We ran r2SCAN+rVV10 on Na4Au3 (I-43d) and found that its calculated band gap is 0.0 eV.

When Na4Cd3ZnF12 (R3) is calculated with r2SCAN, at 0 K, by one route, the spontaneous polarization is 28.6 μC/cm².